Fe2ZrS7 (iron zirconium sulfide) (space group Pm)
functional: r2SCAN+rVV10
enthalpy of formation: -0.74 eV per atom

Ru2VO6 (ruthenium vanadium oxide) (space group P42/mnm)
functional: r2SCAN+U
mean atomic volume: 10.3 Å³/atom